compound, symmetry, case, method, ΔEf [eV atom⁻¹]
Ca4CdSnPb, "R-3m, no. 166", 2 + 2 superlattice, PBEsol, -0.57